Relaxed structures from a DFT study of interstitial O near the interface of Al2O3 on GaN(0001)

They can include metastable forms and reference structures, such as a clean host or a free molecule. Learned potentials proposed many of the starting structures, and made any amorphous part.

A periodic cell (Al104Ga150H8N150O159, charge -2), relaxed in HSE06:
571
Lattice="11.037 11.47 0 -11.92 11.47 0 -0.3313 -0.3754 23.6772" pbc="T T T"
N -3.609 5.509 0.046
N 2.998 12.383 0.008
N 5.163 14.732 0.012
N 0.333 21.549 0.031
N 2.51 3.959 0.139
N -0.515 4.785 0.076
N -4.506 8.567 0.15
N 0.802 10.118 0.085
N -3.167 13.927 0.137
N 8.299 13.929 0.119
N 2.085 15.502 0.097
N -0.963 16.255 0.139
N -4.059 16.956 0.06
N 0.323 1.672 0.196
N 4.765 6.262 0.221
N 6.961 8.544 0.167
N -7.576 9.366 0.183
N 3.907 9.368 0.197
N -5.382 11.646 0.236
N 6.094 11.646 0.245
N -0.094 13.172 0.215
N 4.313 17.751 0.187
N 1.691 7.061 0.269
N -1.419 7.843 0.293
N -2.316 10.902 0.291
N 9.13 10.875 0.274
N 1.24 18.54 0.267
N -1.885 19.294 0.309
Ga -0.999 3.02 0.749
Ga -8.947 10.621 0.728
Ga 2.564 10.643 0.75
Ga -6.776 12.948 0.669
Ga 4.729 12.971 0.687
Ga -9.778 13.638 0.722
Ga 1.729 13.683 0.71
Ga -4.573 15.202 0.678
Ga 6.926 15.219 0.677
Ga 4.294 4.471 0.756
Ga 1.22 5.238 0.789
Ga -1.879 6.003 0.774
Ga -4.91 6.76 0.769
Ga 3.49 7.572 0.824
Ga 0.361 8.366 0.83
Ga -5.811 9.83 0.818
Ga 5.667 9.824 0.824
Ga -0.505 11.354 0.818
Ga -1.436 14.482 0.785
Ga 3.876 15.952 0.761
Ga 0.781 16.723 0.813
Ga -2.349 17.466 0.81
Ga -5.365 18.214 0.786
Ga 3.038 19.051 0.822
Ga -0.111 19.826 0.836
Ga -0.981 22.797 0.781
Ga -2.781 9.09 0.876
Ga 8.672 9.077 0.892
Ga -3.621 12.201 0.854
Ga 7.857 12.204 0.85
N 2.103 2.189 2.692
N -0.977 2.976 2.714
N 4.301 4.487 2.729
N 1.223 5.264 2.744
N -1.86 6.018 2.738
N -4.945 6.794 2.732
N -8.947 10.62 2.702
N 2.549 10.633 2.722
N 10.942 11.371 2.734
N -6.744 12.909 2.666
N 4.751 12.923 2.681
N 1.675 13.686 2.687
N -1.416 14.449 2.735
N -4.531 15.198 2.683
N 6.96 15.207 2.684
N 3.868 15.971 2.727
N 6.533 6.788 2.753
N 3.438 7.568 2.769
N 0.359 8.337 2.771
N -2.753 9.096 2.802
N 8.719 9.092 2.818
N -5.834 9.857 2.758
N 5.651 9.859 2.77
N -0.524 11.386 2.757
N -3.635 12.164 2.781
N 7.847 12.166 2.782
N 0.785 16.742 2.756
N -2.31 17.485 2.764
N 2.994 19.038 2.761
N -0.093 19.803 2.774
Ga -8.495 12.401 3.345
Ga 2.997 12.416 3.345
Ga -6.288 14.684 3.332
Ga 5.205 14.696 3.336
Ga 0.342 1.694 3.357
Ga 2.54 3.972 3.355
Ga -0.538 4.75 3.38
Ga -3.63 5.506 3.351
Ga 4.76 6.271 3.357
Ga 1.673 7.043 3.388
Ga -1.415 7.804 3.374
Ga -4.52 8.574 3.394
Ga 6.952 8.57 3.412
Ga -7.614 9.363 3.366
Ga 3.872 9.361 3.373
Ga 0.802 10.117 3.397
Ga -2.299 10.887 3.392
Ga 9.174 10.886 3.401
Ga -5.418 11.657 3.361
Ga 6.068 11.658 3.371
Ga -0.082 13.178 3.364
Ga -3.196 13.959 3.365
Ga 8.288 13.959 3.368
Ga 2.111 15.458 3.366
Ga -0.978 16.227 3.392
Ga -4.083 16.968 3.365
Ga 4.325 17.753 3.358
Ga 1.23 18.522 3.398
Ga -1.867 19.275 3.392
Ga 0.345 21.586 3.398
N 0.34 1.689 5.319
N 2.532 3.979 5.319
N -0.541 4.745 5.337
N -3.63 5.519 5.306
N 4.756 6.285 5.317
N 1.662 7.039 5.339
N -1.417 7.806 5.328
N -4.513 8.589 5.337
N -7.618 9.36 5.319
N 3.869 9.357 5.328
N 0.787 10.108 5.342
N -2.294 10.882 5.337
N -5.407 11.652 5.311
N 6.075 11.654 5.324
N -8.504 12.404 5.306
N 2.986 12.413 5.308
N -0.091 13.172 5.32
N -3.182 13.945 5.32
N 8.295 13.939 5.331
N -6.283 14.691 5.296
N 5.203 14.701 5.301
N 2.101 15.463 5.326
N -0.976 16.227 5.344
N -4.073 16.985 5.319
N 4.318 17.767 5.314
N 1.222 18.518 5.346
N -1.86 19.28 5.345
N 0.336 21.578 5.346
N 6.962 8.589 5.358
N 9.18 10.883 5.354
Ga 4.305 4.495 5.925
Ga -4.945 6.797 5.945
Ga 3.43 7.566 5.946
Ga -5.847 9.867 5.946
Ga -3.632 12.155 5.942
Ga -6.742 12.915 5.944
Ga -4.52 15.206 5.947
Ga 3.877 15.977 5.929
Ga -0.093 -0.083 5.999
Ga 2.095 2.2 5.975
Ga -0.973 2.96 5.98
Ga -4.071 3.743 5.954
Ga 1.22 5.257 5.981
Ga -1.869 6.023 5.957
Ga 6.526 6.793 5.95
Ga -8.046 7.572 5.953
Ga 0.343 8.32 5.973
Ga -2.734 9.09 5.958
Ga 8.742 9.093 5.977
Ga 5.632 9.874 5.966
Ga -8.94 10.63 5.975
Ga 2.547 10.632 5.967
Ga -0.528 11.389 5.976
Ga 7.842 12.153 5.971
Ga 4.748 12.923 5.951
Ga 1.667 13.679 5.969
Ga -1.415 14.44 5.968
Ga 0.783 16.737 5.989
Ga -2.313 17.496 5.966
Ga -0.1 19.794 5.989
N 2.084 2.202 7.939
N -0.966 2.944 7.94
N -4.068 3.744 7.906
N 4.3 4.503 7.872
N 1.208 5.257 7.95
N -1.878 6.019 7.904
N -4.935 6.815 7.888
N 6.536 6.811 7.896
N -8.053 7.58 7.902
N 3.425 7.571 7.896
N 0.342 8.313 7.924
N -2.718 9.091 7.904
N 8.76 9.092 7.926
N -5.849 9.876 7.889
N 5.627 9.888 7.915
N -8.953 10.633 7.923
N 2.536 10.633 7.915
N -0.517 11.383 7.927
N -3.625 12.147 7.887
N 7.839 12.138 7.929
N -6.756 12.915 7.889
N 4.734 12.927 7.899
N 1.659 13.682 7.928
N -1.41 14.436 7.923
N -4.515 15.208 7.896
N 3.875 15.992 7.875
N -2.317 17.493 7.915
N -0.096 19.784 7.944
N -0.081 -0.094 7.957
N 0.775 16.738 7.96
Ga -2.747 2.454 8.543
Ga -6.704 6.312 8.492
Ga 4.762 6.291 8.482
Ga -4.501 8.616 8.507
Ga 6.971 8.617 8.512
Ga -7.617 9.374 8.536
Ga 3.858 9.36 8.537
Ga -2.289 10.881 8.544
Ga -5.403 11.667 8.518
Ga -3.186 13.926 8.527
Ga -6.293 14.698 8.496
Ga 5.19 14.709 8.51
Ga 2.132 15.461 8.539
Ga 0.344 1.67 8.646
Ga 2.554 3.98 8.555
Ga -0.583 4.745 8.572
Ga -3.637 5.533 8.565
Ga 1.67 7.053 8.56
Ga -1.42 7.786 8.568
Ga -10.693 10.085 8.618
Ga 0.789 10.087 8.584
Ga 9.188 10.88 8.584
Ga 6.056 11.678 8.579
Ga -8.512 12.407 8.587
Ga 2.981 12.406 8.572
Ga -0.099 13.156 8.59
Ga -1.017 16.226 8.574
Ga -4.08 16.993 8.553
Ga 1.238 18.532 8.58
Ga -1.858 19.259 8.583
N -6.685 6.343 10.412
N 4.78 6.3 10.404
N -4.487 8.671 10.435
N 6.979 8.666 10.441
N -5.408 11.708 10.447
N -6.295 14.705 10.422
N 5.18 14.73 10.438
N -2.751 2.453 10.477
N 2.576 3.987 10.522
N -0.621 4.736 10.528
N -3.669 5.537 10.527
N 1.691 7.034 10.528
N -1.423 7.75 10.512
N -7.626 9.399 10.473
N 3.843 9.367 10.477
N 0.799 10.035 10.538
N -2.264 10.891 10.481
N 9.207 10.883 10.53
N 6.01 11.728 10.542
N -8.539 12.413 10.544
N 2.949 12.404 10.525
N -3.179 13.93 10.46
N 2.165 15.464 10.5
N -1.042 16.226 10.546
N -4.106 16.991 10.513
N -1.854 19.222 10.532
N -10.679 10.019 10.579
N -0.106 13.143 10.567
N 1.266 18.506 10.566
N 0.339 1.634 10.65
Ga -4.092 3.724 11.049
Ga 1.193 5.238 11.025
Ga 6.511 6.86 11.05
Ga -5.836 9.933 11.043
Ga 0.782 16.694 11.009
Ga 4.37 4.536 11.06
Ga -4.954 6.886 11.102
Ga -7.975 7.612 11.085
Ga 3.48 7.569 11.073
Ga -2.701 9.116 11.07
Ga 8.765 9.102 11.089
Ga 5.618 9.911 11.07
Ga -3.633 12.142 11.147
Ga -6.75 12.947 11.111
Ga -1.453 14.416 11.132
Ga -4.537 15.178 11.052
Ga 3.942 16.052 11.072
Ga 2.106 2.233 11.249
Ga -1.018 2.933 11.155
Ga 0.331 8.246 11.208
Ga -8.948 10.625 11.221
Ga 2.531 10.616 11.188
Ga -0.512 11.319 11.203
Ga 7.827 12.143 11.173
Ga 4.661 13.024 11.205
Ga 1.667 13.695 11.157
Ga -1.937 6.017 11.286
Ga -11.996 11.261 11.311
Ga -2.388 17.491 11.271
Ga -0.107 19.707 11.253
H -3.582 12.091 12.686
H 7.873 12.093 12.709
O 0.903 5.134 12.82
O 6.609 7.35 12.81
O 0.651 16.475 12.838
O -4.83 7.448 12.853
O 3.914 7.434 12.854
O -7.533 7.578 12.873
O -2.368 9.018 12.902
O 5.324 9.919 12.887
O -6.105 10.078 12.853
O -6.961 13.131 12.929
O -4.606 14.789 12.863
O 6.843 14.823 12.869
O -7.152 16.106 12.909
O 4.385 16.336 12.897
O -2.849 20.403 12.909
O -0.246 10.903 13.002
O 4.197 13.584 12.962
O 1.371 13.872 12.993
O 1.827 2.557 13.096
O -1.128 2.99 13.077
O -2.415 6.125 13.139
O 0.204 7.96 13.075
O -8.932 10.858 13.099
O 2.586 10.876 13.064
O -1.525 14.487 13.068
O -2.874 17.585 13.131
O -0.223 19.293 13.143
O -0.69 22.131 13.094
Al -3.251 7.702 13.694
Al -6.329 14.618 13.738
Al -3.778 19.121 13.665
Al 0.433 3.676 13.82
Al 5.301 8.296 13.799
Al -6.134 8.483 13.812
Al 5.168 14.86 13.76
Al 0.095 15.013 13.778
Al -2.789 2.883 13.891
Al 4.067 5.98 13.874
Al -0.833 9.392 13.912
Al -7.271 11.061 13.876
Al -3.196 14.376 13.886
Al 3.648 17.616 13.903
Al 0.413 17.839 13.93
Al 0.775 6.485 14.023
Al 4.153 10.766 13.956
Al -1.365 20.64 14.074
Al 1.143 11.347 14.235
Al -10.359 11.069 14.344
Al 2.532 13.921 14.377
O 2.486 5.969 14.621
O 8.164 12.772 14.732
Al -9.231 13.855 14.66
O 2.028 17.706 14.706
O 6.946 8.587 14.839
O -3.26 12.814 14.762
O -0.315 5.075 14.855
O -4.482 8.672 14.873
O -7.184 9.53 14.934
O 5.044 11.911 14.947
O -0.709 16.75 14.862
Al -2.559 17.203 14.911
Al -2.128 5.704 14.965
O 5.137 6.794 14.986
O 4.2 9.312 14.98
O 0.691 9.823 15.047
O -7.782 14.855 14.984
O 3.707 15.177 14.978
O -6.372 6.936 15.072
O -1.977 7.575 15.114
O -6.387 11.98 15.094
O -0.04 12.395 15.134
O -2.306 19.084 15.093
O 0.361 0.72 15.163
O -2.581 4.004 15.182
O 9.381 10.197 15.188
O -1.979 10.302 15.191
O 2.577 12.298 15.176
O -5.244 14.446 15.228
O 6.179 14.428 15.231
O -2.933 15.497 15.175
O 0.216 21.011 15.241
Al 9.639 11.912 15.345
O -8.924 12.195 15.257
O 1.022 14.667 15.289
Al -1.752 12.042 15.39
O 1.226 3.105 15.451
O 0.656 7.201 15.636
Al 6.529 12.611 15.578
Al -4.877 12.655 15.632
O -4.36 17.413 15.699
O -3.959 5.934 15.796
Al 7.898 9.628 15.933
Al -3.443 9.662 15.936
Al 6.467 7.29 16.122
Al -4.94 7.371 16.142
Al -4.05 4.197 16.328
Al 2.245 6.424 16.322
Al -4.429 15.69 16.3
Al 0.851 8.746 16.369
Al 2.066 18.036 16.443
O 7.184 11.072 16.539
Al -7.429 12.334 16.548
Al 3.999 12.303 16.466
Al -0.096 4.842 16.637
Al -7.357 9.228 16.617
O -4.165 11.115 16.57
Al 0.26 13.563 16.613
Al 0.505 1.833 16.668
Al 3.986 9.092 16.686
Al -7.483 15.38 16.669
Al 3.875 15.463 16.717
Al -0.53 16.687 16.657
O -8.801 8.263 16.802
O -1.546 13.034 16.835
O 0.345 18.209 16.773
O -1.256 1.271 16.865
O -1.605 5.775 16.944
O 2.486 8.172 16.931
Al 0.485 20.354 16.881
Al -1.853 7.555 17.024
O -2.142 17.343 17.007
Al -2.371 19.104 16.997
O 3.48 5.315 17.123
O -3.458 8.334 17.12
O 7.911 8.273 17.082
O -5.736 12.924 17.249
O 5.638 12.865 17.17
O 5.273 7.997 17.337
O 3.36 13.87 17.259
O -6.113 8.122 17.355
O -0.614 8.843 17.387
O 3.881 10.731 17.386
O -8.098 13.845 17.356
O -5.933 15.914 17.39
O 5.449 15.969 17.388
O 2.76 16.731 17.391
O 1.185 5.583 17.495
O -7.471 10.776 17.493
O -0.273 15.174 17.486
O -1.226 20.351 17.467
O -0.243 3.349 17.56
O -2.987 3.795 17.786
O -3.363 15.318 17.776
Al -1.927 2.406 18.033
Al -4.754 11.824 18.093
Al 6.606 11.791 18.084
O -10.528 12.749 18.098
Al -2.387 13.926 18.053
O 1.082 12.966 18.151
O -9.976 9.768 18.457
Al -2.378 5.303 18.705
Al -2.861 16.845 18.732
Al 2.617 5.368 18.772
O -3.395 12.634 18.776
O 7.968 12.619 18.757
O -1.759 7.119 18.951
Al -1.09 9.39 19.022
O 1.926 10.06 18.965
Al 2.882 13.858 18.959
Al 5.031 7.557 19.061
Al -6.401 7.717 19.057
Al -8.501 13.83 19.096
O -2.266 18.697 19.084
O 5.758 10.731 19.207
O -0.564 11.088 19.227
Al -10.458 11.372 19.181
Al -6.074 16.097 19.214
Al 5.453 16.13 19.2
Al -1.737 20.712 19.163
O 2.145 3.668 19.259
Al 3.789 10.558 19.303
O -5.527 10.767 19.262
Al 1.14 11.584 19.31
Al 0.296 3.354 19.403
O 4.527 5.9 19.365
O -6.829 6.046 19.399
O -2.705 10.115 19.369
O 8.582 10.079 19.392
Al -7.368 10.659 19.375
Al -0.091 14.975 19.355
O 1.73 15.203 19.393
Al 2.492 16.841 19.384
O 1.198 18.126 19.434
O -1.146 22.414 19.378
O 3.772 8.672 19.518
O -7.736 8.824 19.458
O -1.337 13.713 19.482
O -1.207 16.446 19.465
O -0.983 2.113 19.561
O -0.785 4.868 19.574
O 1.658 6.677 19.596
O -8.538 12.06 19.597
O -3.937 5.198 19.712
Al 1.947 8.45 19.742
Al 9.329 11.908 19.683
Al -2.002 11.992 19.689
O 2.961 12.228 19.688
O -6.998 14.648 19.733
O 4.368 14.788 19.689
O -4.403 16.651 19.72
Al 1.484 19.922 19.664
Al -0.184 6.652 19.818
Al -4.29 9.662 19.843
O 6.457 8.022 19.94
O -4.967 8.097 19.941
Al 6.975 9.659 19.856
Al -0.664 18.145 19.87
O 0.091 8.53 20.027
O -0.355 19.959 20.131
O -10.347 11.151 21.121
O 0.551 3.519 21.314
O -7.495 10.63 21.333
O 3.868 10.611 21.321
O 1.059 11.345 21.256
O 0.108 15.116 21.316
O 2.599 16.674 21.321
O -2.551 12.113 21.418
O 8.799 12.063 21.425
O -5.173 13.539 21.428
O 6.271 13.584 21.376
O 2.984 5.11 21.548
O -9.445 8.638 21.482
O -8.534 13.738 21.522
O -2.531 3.849 21.596
Al -3.866 5.136 21.647
O -0.684 6.332 21.56
O 1.969 8.671 21.561
O 7.149 9.731 21.635
O -4.18 9.751 21.618
Al -8.777 11.916 21.648
O 2.993 13.826 21.641
Al -6.665 14.414 21.592
Al 4.791 14.443 21.571
O -2.953 15.321 21.599
O -6.124 16.246 21.56
O 5.364 16.274 21.551
O -1.152 17.778 21.597
O -3.434 6.931 21.732
Al 2.723 11.984 21.693
Al -4.335 16.586 21.655
Al -0.856 4.506 21.816
O 4.805 7.613 21.797
O -6.63 7.66 21.756
O -1.4 9.289 21.791
Al 0.483 9.679 21.813
O -3.922 18.368 21.75
O -1.951 20.708 21.751
Al 0.004 21.043 21.753
Al 2.229 3.629 21.922
Al 6.59 8.03 21.888
Al -4.825 8.077 21.884
Al -3.553 13.602 21.931
Al 7.891 13.6 21.901
Al 1.805 15.161 21.874
Al -1.309 15.981 21.93
Al 4.427 5.868 22.009
Al -7.816 9.007 21.997
Al 3.634 8.989 21.999
Al 4.046 17.393 22.005
Al -1.819 7.542 22.142
Al 8.686 10.439 22.125
Al -2.678 10.486 22.147
Al -2.324 18.981 22.16
H -0.014 1.289 22.854
H 1.378 6.7 22.927
H 5.793 11.238 22.903
H -5.677 11.252 22.894
H -0.431 12.762 22.873
H 0.907 18.191 22.927
N -8.841 11.972 23.646
N -6.673 14.331 23.671
